According to r²SCAN, Ti4P2N3 (P6_3/mmc, hexagonal) has a heat of formation of -1.44 eV/atom.

According to B3LYP, AlCuTeS (Cc, monoclinic) has a heat of formation of -0.81 eV/atom.

According to r²SCAN, RuBO3 (R-3c, rhombohedral) has a crystal density of 5.79 g/cm^3, a decomposition energy (negative if stable) of 57 meV/atom and a cohesive energy per atom of 5.95 eV/atom.

According to HSE, In8Ge7O24(CO4) (Pm) has a calculated E_gap of 3.56 eV.

At the r²SCAN level, the (101) face of AgPN2 (I-42d, tetragonal) (remark: may be polar) shows a surface energy per unit area of 1.56 J/m2.

According to HSE06 with spin-orbit coupling, La3BiMgO4 (lanthanum bismuth magnesium oxide) (I4mm, tetragonal) has a calculated E_gap of 0.29 eV.

At the r2SCAN+rVV10 level, SbCNS3F6 (P-1) shows a crystal density of 3.18 g/cm^3, a decomposition energy (negative if stable) of 87 meV/atom and a cohesive energy per atom of 3.85 eV/atom.

At the r²SCAN level, AgCu2NbSe4 (silver copper niobium selenide) (P-42m, tetragonal) shows a net magnetic moment μ of 0.00 μ_B/atom.